amorphous InGaZnO4, O atom (neighbours Ga at 1.89 Å (which has 5 O), Zn at 2.11 Å (4 O), In at 2.18 Å (6 O), In at 2.20 Å (6 O)), defect-free, quenched sample 4 | r2SCAN meta-GGA (remark: not checked against measurements; a learned potential made the glass) | initial-state O 1s binding-energy shift (relative to its element's mean in the defect-free film): -0.32 eV